Simulation summary

When Ag at the Zn position adjacent to a vacancy on the Zn sublattice in wurtzite zinc monoxide (charge 0, spin 1/2, about Cs symmetry, nucleus: Ag with 4 O at 1.89 to 2.29 Å, part of the defect, 4.58 Å from the atom with the most spin) is calculated with HSE (remark: transition-metal guests' couplings missed their lab check), the Fermi contact term a for ¹⁰⁷Ag is -0.26 MHz and the axial component b of the ¹⁰⁷Ag hyperfine tensor (A∥ = A_iso + 2b) is -0.05 MHz.